Computed values

At the DFT-r2SCAN level, Hf$_{3}$Pd$_{4}$Si$_{4}$ (Immm, #71) (using the Hf$_{3}$Ni$_{4}$Si$_{4}$ cell parameters) shows a mean density of states in a window of roughly ±0.4 eV centred on E$_{F}$ of 0.240 states/eV per atom.
According to DFT-r2SCAN, Ta4MoSi3 (I4/mcm) has a mean density of states in a window of roughly ±0.4 eV centred on E$_{F}$ of 0.518 states/eV per atom.
According to DFT-PBEsol, ScMo$_{2}$AlIn$_{3}$ (Cmmm, #65) (Cmmm ordering, 25% unlike pairs) has a mean density of states in a window of roughly ±0.4 eV centred on E$_{F}$ of 0.572 states/eV per atom and an energy relative to the Fmm2 ordering of -10.30 meV/atom.
At the WC level, La4AgZn2Al (C2) shows a mean density of states in a window of roughly ±0.4 eV centred on E$_{F}$ of 0.899 states/eV per atom.